According to r²SCAN+rVV10, wurtzite AlN with Mg on 16.7% of the cation sites and Ti on 16.7% of the cation sites ((0001) film at +1% biaxial strain, one quasi-random Al32Mg8Ti8N48 cell) (remark: not checked against measurements) has a static permittivity perpendicular to c (at fixed strain) of 9.48 and a static permittivity along c (at fixed strain) of 12.19.

According to LDA, wurtzite Al₀.₇₅Sc₀.₂₅N with 8.33% of the anions replaced by P (stress-free, one quasi-random Al36Sc12P4N44 cell) has a static permittivity perpendicular to c (at fixed strain) of 10.61 and a static permittivity along c (at fixed strain) of 15.27.

According to LDA, La-doped wurtzite Al₀.₈₃Sc₀.₁₇N with La on 2.08% of cation sites (stress-free, one quasi-random Al39Sc8LaN48 cell) has a static permittivity perpendicular to c (at fixed strain) of 9.43 and a static permittivity along c (at fixed strain) of 11.87.

At the PBEsol level, wurtzite GaN co-doped with Zn (16.7% of cation sites) and Ti (16.7% of cation sites) (stress-free, one quasi-random Ga32Zn8Ti8N48 cell) (remark: not checked against measurements) shows a static permittivity perpendicular to c (at fixed strain) of 12.13 and a static permittivity along c (at fixed strain) of 14.15.

At the r²SCAN+rVV10 level, wurtzite ZnO with Na on 8.33% of the cation sites and Al on 8.33% of the cation sites (stress-free, one quasi-random Zn40Na4Al4O48 cell) (remark: not checked against measurements) shows a static permittivity perpendicular to c (at fixed strain) of 8.64 and a static permittivity along c (at fixed strain) of 9.49.

At the HSE06 level, wurtzite ZnO with Mg on 41.7% of the cation sites (stress-free, one quasi-random Zn28Mg20O48 cell) (remark: not checked against measurements) shows a static permittivity perpendicular to c (at fixed strain) of 6.82 and a static permittivity along c (at fixed strain) of 7.85.

According to r²SCAN, wurtzite AlN co-doped with Be (25% of cation sites) and Ge (25% of cation sites) (stress-free, one quasi-random Al24Be12Ge12N48 cell) has a static permittivity perpendicular to c (at fixed strain) of 9.21 and a static permittivity along c (at fixed strain) of 10.31.

At the HSE06 level, wurtzite AlN with Mg on 16.7% of the cation sites and Ti on 16.7% of the cation sites (stress-free, one quasi-random Al32Mg8Ti8N48 cell) shows a static permittivity perpendicular to c (at fixed strain) of 9.21 and a static permittivity along c (at fixed strain) of 11.55.

At the HSE06 level, wurtzite GaN with Zn on 6.25% of the cation sites and Mo on 2.08% of the cation sites (stress-free, one quasi-random Ga44Zn3MoN48 cell) (remark: not checked against measurements) shows a static permittivity perpendicular to c (at fixed strain) of 9.96 and a static permittivity along c (at fixed strain) of 11.61.

According to r²SCAN+rVV10, Mg-doped wurtzite ZnO with Mg on 66.7% of cation sites (stress-free, one quasi-random Mg32Zn16O48 cell) (remark: not checked against measurements) has a static permittivity perpendicular to c (at fixed strain) of 6.17 and a static permittivity along c (at fixed strain) of 7.36.

At the LDA level, Gd-doped wurtzite AlN with Gd on 8.33% of cation sites ((0001) film at 0% biaxial strain, one quasi-random Al44Gd4N48 cell) (remark: not checked against measurements) shows a static permittivity perpendicular to c (at fixed strain) of 8.90 and a static permittivity along c (at fixed strain) of 10.73.

At the PBEsol level, wurtzite ZnO with Mg on 50% of the cation sites, with the dopants filling whole columns along c (stress-free, Zn24Mg24O48 cell) (remark: not checked against measurements) shows a static permittivity perpendicular to c (at fixed strain) of 7.27 and a static permittivity along c (at fixed strain) of 8.32.